Simulation summary

| Crystal | System | Method | Remark | ¹¹⁵In C_Q [MHz] | Quadrupolar asymmetry parameter η_Q |
|---|---|---|---|---|---|
| a-InGaZnO (In:Ga:Zn = 4:2:3) | In atom (with a share of the trapped electrons; neighbours O at 2.13, 2.18, 2.36, 2.38 and 2.58 Å; nearest metal In at 2.84 Å; 1.78 Å from the defect) at an O vacancy holding one H (charge -1; as H on metal; the missing O was bonded to 2 In and 1 Ga; nearest metals In at 1.8 Å, In at 1.8 Å, Ga at 2.1 Å, In at 3.1 Å and Ga at 3.2 Å) | r²SCAN | such values missed their lab check, which had only other elements; a learned potential made the glass; it may ionize in a larger cell; metals trap two of the electrons, and in HSE06 such forms are almost never as stable as charge +1 | 226 | 0.48 |